Simulation summary

r²SCAN run on beta-lithium hexafluorovanadate(III), neutral Li vacancy (site 5 of 5), simulation box of 60 atoms finished: net spin moment of the cell = 11 μB, largest spin moment on one atom = 1.592 μB
PBEsol+SOC run on tetragonal scheelite BiVO4 (space group I41/a), W substituting for V, 1 in 4 finished: net spin moment of the cell = 0.904 μB, largest spin moment on one atom = 0.307 μB, largest orbital moment on one atom, in size = 0.012 μB
r²SCAN run on Cd4AsSe2I (space group I-42m), neutral I vacancy, 32-atom cell (remark: doubtful) finished: net spin moment of the cell = 0.111 μB, largest spin moment on one atom = 0.004 μB
vdW-DF run on Rh₂CuO₄ (space group Fd-3m, #227), S replacing O, 1 out of 16 finished: net spin moment of the cell = 1.762 μB, largest spin moment on one atom = 0.171 μB
r2SCAN+rVV10 run on Ca3V2O8 (space group C2/m), Pt substituting for V, 1 in 8 finished: net spin moment of the cell = 3 μB, largest spin moment on one atom = 0.991 μB
HSE run on ε-indium monoselenide (space group P-6m2, #187), Bi replacing Se (site 1 of 2), 1 out of 16 (remark: doubtful) finished: net spin moment of the cell = 0.500 μB, largest spin moment on one atom = 0.171 μB
r²SCAN run on MnCa₂Br₆ (space group P-31m, #162), neutral Ca interstitial, simulation box of 27 atoms finished: net spin moment of the cell = 13 μB, largest spin moment on one atom = 4.602 μB
r²SCAN run on VZnSc₂O₆ (space group P1, #1), F replacing O (site 3 of 6), 1 out of 18 finished: net spin moment of the cell = 4 μB, largest spin moment on one atom = 1.523 μB
r2SCAN+rVV10 run on copper cobalt tin selenide (space group I-42m, #121), Pb replacing Cu, 1 out of 8 (remark: doubtful) finished: net spin moment of the cell = 0.003 μB, largest spin moment on one atom = 2.252 μB
GGA-PBEsol run on Zn₅CdS₂Se₄ (space group P1, #1), Fe replacing Zn (site 5 of 5), 1 out of 10 finished: net spin moment of the cell = 4 μB, largest spin moment on one atom = 3.240 μB
r²SCAN run on rh-indium sesquioxide, Fe replacing In, 1 out of 16 finished: net spin moment of the cell = 5 μB, largest spin moment on one atom = 4.040 μB
GGA-PBEsol run on strontium peroxide (space group Cmcm, #63), La replacing Sr, 1 out of 12 finished: net spin moment of the cell = 1 μB, largest spin moment on one atom = 0.467 μB
GGA-PBEsol run on HfBa₂OS₃ (space group Immm, #71), As replacing S (next to 1 Hf), 1 out of 15 finished: net spin moment of the cell = 1 μB, largest spin moment on one atom = 0.467 μB
HSE run on Zn₂CdMg₂Te₅ (space group I-4m2, #119), Bi replacing Mg, 1 out of 6 finished: net spin moment of the cell = 1 μB, largest spin moment on one atom = 0.324 μB
GGA-PBEsol run on CeBaI₄ (space group C2/c, #15), neutral Ba vacancy, simulation box of 24 atoms finished: net spin moment of the cell = 5.391 μB, largest spin moment on one atom = 1.064 μB
SCAN+rVV10 run on ZnCd₄SeTe₄ (space group Cm, #8), neutral Cd vacancy (site 3 of 4), simulation box of 30 atoms (remark: doubtful: the moment doesn't fit the electron count, so bands are partly filled on this k-mesh) finished: net spin moment of the cell = 0.997 μB, largest spin moment on one atom = 0.165 μB
r²SCAN run on AgK₂Fr₃Sb₂ (space group R-3m, #166), Sn replacing Sb, 1 out of 8 finished: net spin moment of the cell = 1 μB, largest spin moment on one atom = 0.253 μB
LDA run on zinc-blende gallium(III) nitride, Br replacing N, 1 out of 16 (remark: doubtful: the moment doesn't fit the electron count, so bands are partly filled on this k-mesh) finished: net spin moment of the cell = 0.510 μB, largest spin moment on one atom = 0.048 μB
r2SCAN+rVV10 run on TaLaBa₂O₆ (space group R-3, #148), Sc replacing Ba, 1 out of 8 finished: net spin moment of the cell = 1 μB, largest spin moment on one atom = 0.320 μB
r²SCAN run on ordered SnS₁.₂Se₀.₈, As replacing S (site 2 of 3) in a sheet, 1 out of 12 (remark: doubtful) finished: net spin moment of the cell = 0.333 μB, largest spin moment on one atom = 0.089 μB
r²SCAN run on ZnAs2 (space group P21/c), Ni substituting for Zn (site 1 of 2), 1 in 8 (remark: doubtful: the moment doesn't fit the electron count, so bands are partly filled on this k-mesh) finished: net spin moment of the cell = 0.988 μB, largest spin moment on one atom = 0.596 μB
GGA-PBEsol run on In₂LaKCl₆ (space group R3, #146), neutral interstitial H atom, simulation box of 30 atoms finished: net spin moment of the cell = 1 μB, largest spin moment on one atom = 0.123 μB
r²SCAN run on RbCsBr₂F₂ (space group I4mm, #107), Ba replacing Rb, 1 out of 5 finished: net spin moment of the cell = 1 μB, largest spin moment on one atom = 0.444 μB
GGA-PBEsol run on tetragonal barium titanium oxide (space group P4mm, #99), neutral O vacancy (next to 1 Ti), simulation box of 30 atoms (remark: doubtful: the moment doesn't fit the electron count, so bands are partly filled on this k-mesh) finished: net spin moment of the cell = 1.149 μB, largest spin moment on one atom = 0.123 μB
MS0 run on Ta2O5 (space group Cmmm), Pd substituting for Ta, 8.33% Pd finished: net spin moment of the cell = 1 μB, largest spin moment on one atom = 0.327 μB
r²SCAN run on InNiZrLi (space group F-43m, #216), neutral antisite In on the Ni sublattice, simulation box of 32 atoms (remark: doubtful: the moment doesn't fit the electron count, so bands are partly filled on this k-mesh) finished: net spin moment of the cell = 1.717 μB, largest spin moment on one atom = 0.165 μB
r²SCAN run on Ru₂CaBaO₈ (space group P-1, #2), Cl replacing O (4-fold site), 1 out of 24 finished: net spin moment of the cell = 11 μB, largest spin moment on one atom = 0.920 μB
r²SCAN run on ilmenite-type ZnGeO3 (space group R-3), Cr substituting for Zn, 1 in 8 (remark: doubtful: the k-mesh, or the interpolation on it, may be too coarse) finished: net spin moment of the cell = 3.926 μB
TASK run on GST124 (space group R3m, #160), Pd replacing Ge, 1 out of 7 (remark: doubtful: the moment doesn't fit the electron count, so bands are partly filled on this k-mesh) finished: net spin moment of the cell = 1.75 μB, largest spin moment on one atom = 0.443 μB
GAM run on orthorhombic perovskite calcium zirconium oxide, Ta replacing Ca, 12.5% Ta substitution finished: net spin moment of the cell = 0.999 μB, largest spin moment on one atom = 0.585 μB
HSE run on V₂Ba₃O₃S₄ (space group P6₃, #173), Nb replacing vanadium (3-fold site), 1 out of 4 finished: net spin moment of the cell = 3.999 μB, largest spin moment on one atom = 1.875 μB
GGA-PBEsol run on A-gadolinium(III) oxide, Sr replacing Gd, 1 out of 12 finished: net spin moment of the cell = 76 μB, largest spin moment on one atom = 6.825 μB